crystal, space group, method, intrinsic a-axis conductivity normalised by the relaxation time τ at 900 K [×10¹⁸ per Ω m s], undoped conductivity σ along lattice vector c divided by scattering time τ at 900 K [×10¹⁸ per Ω m s]
Bi2ZnPdO6, R3, HSE06 + SOC, 0.00031, 0.00037